DFT results

1. gaseous tetrakis(dimethylamido)tin (Sn(NMe2)4), C atom (bonded to 3 H and N; one of 8 alike), isolated molecule: HSE06 ΔSCF on r2SCAN+rVV10 geometries core-level C 1s binding energy (from the vacuum level, calibrated to one measured line) 290.98 eV, core-level C 1s binding-energy shift (relative to C bonded to 4 H in gaseous CH4) 0.14 eV
2. bare TiN(100), reaction Ru(EtCp)(dmpd) → Ru(EtCp)* + dmpd* (Ru(EtCp)(dmpd) = (2,4-dimethylpentadienyl)(ethylcyclopentadienyl)ruthenium) at a full inhibitor layer of bis(dimethylamino)dimethylsilane (bound by SiMe2(NMe2)2 → SiC4H12N* + C2H6N*; 1.1 per nm²), less one molecule per cell,, 1.78 nm² cell, gas at 10 Pa: transition-state theory on r2SCAN+rVV10 (remark: not checked against measurements; from a constrained structure, not a true saddle; with estimated vibrations) log10 of the reverse rate constant in s⁻¹ (250 °C) -12.2, log10 of the reaction probability per collision (250 °C) -17.9
3. gas-phase ion-pair formation e⁻ + tBuF → tBu⁺ + F⁻ + e⁻, parent molecule: tert-butyl fluoride: PBE0-D3(BJ)//ωB97X-D3(BJ) (remark: not checked against measurements) thermochemical threshold energy at 0 K 8.28 eV
4. aqueous cleavage of the Si-Sb bond of SiH2(OH)-SbH2 (a cluster model of antimony-doped silicon) by OH⁻, 3 further explicit waters, etchant at 1 mol/L, associative path: PBE0-D3(BJ)/SMD//B3LYP-D4 (remark: this method missed its lab check) Gibbs energy barrier at 25 °C (largest rise from the reactants or any minimum reached first) 57.6 kJ/mol, log10 of the Eyring rate per bond in s⁻¹ (25 °C, 1 mol/L of etchant) 2.7
5. GaEt3 adsorbed on bare C54-TiSi2(001), coverage 0.64 per nm², intact: rev-vdW-DF2 (remark: the thin slab distorts; the surface is metastable, as it has a lower form; at best metastable, as a reacted form is lower in r2SCAN+rVV10) shortest bond from adsorbate Ga to surface Ti 2.93 Å
6. Rh2P [Fm-3m], r2SCAN structure: DFT (PBEsol) ballistic conductance per area (across the (001) plane) 0.799 ×10¹⁵ S/m², ballistic conductance per area (across the (110) plane) 0.771 ×10¹⁵ S/m², ballistic conductance per area (across the (111) plane) 0.782 ×10¹⁵ S/m²
7. isolated neutral Mg–Fe atom pair, lowest electronic state found, relative to the separate atoms: scalar-relativistic r2SCAN (remark: not checked against measurements) interaction energy (0.15 Å apart) 10629.3 eV, interaction energy (0.2 Å apart) 6057.1 eV, interaction energy (0.25 Å apart) 3831.4 eV, interaction energy (0.3 Å apart) 2584.1 eV, interaction energy (0.35 Å apart) 1741.2 eV, interaction energy (0.4 Å apart) 1202.4 eV
8. dissociative (e,2e) reaction of gas-phase BeF2 leading to neutral BeF and the F⁺ ion: r2SCAN-D4//ωB97X-D3(BJ) (remark: not checked against measurements) thermochemical threshold energy at 0 K 24.50 eV
9. antipolar orthorhombic (Pbca) HfO2 with Ba on 3.12% of the cation sites and compensating vacancies on 1.56% of the O sites, clamped to the polar phase's (111) plane at 0% biaxial strain, in its own lowest orientation, one quasi-random Hf31BaO63 cell: r2SCAN+rVV10 (remark: not checked against measurements) shortest edge of the pseudocubic cell 5.010 Å, middle edge of the pseudocubic cell 5.080 Å, longest edge of the pseudocubic cell 5.249 Å
10. isolated neutral C–S atom pair, lowest electronic state found, head-on collision, by centre-of-mass energy: scalar-relativistic MP2 (remark: not checked against measurements; the basis may hold a barely bound electron too tightly) distance of closest approach (at 3000 eV) 0.1728 Å
11. polar o-Hf0.25Zr0.75O2 with 6.25% of the cations replaced by Sc and 1.56% of the O sites left vacant as compensation, stress-free, one quasi-random Zr23Hf7Sc2O63 cell: r2SCAN+rVV10 effective coordination number of Sc 6.2, mean bond length of Sc 2.138 Å, effective coordination number of Zr 6.7, mean bond length of Zr 2.144 Å, effective coordination number of Hf 6.6, mean bond length of Hf 2.125 Å
12. amorphous In-Ga-Zn-O (In:Ga:Zn = 2:2:1), 28 Ga atoms, defect-free, quenched sample 1: LAK on r2SCAN geometries (remark: such values missed their lab check; a learned potential made the glass) mean size of the quadrupole coupling C_Q of ⁷¹Ga (over all) 16.8 MHz, mean size of the quadrupole coupling C_Q of ⁷¹Ga (over the 21 bonded to 4 O) 16.5 MHz, mean size of the quadrupole coupling C_Q of ⁷¹Ga (over the 7 bonded to 5 O) 17.6 MHz